First-principles data

When the (021) surface of ScTe5 in Cmcm is calculated with DFT (r2SCAN), the E_surf is 0.14 J m⁻². When α-Bi2O5Se is calculated with r2SCAN, without spin-orbit coupling, over all directions, the effective mass of electrons is 0.74 mₑ.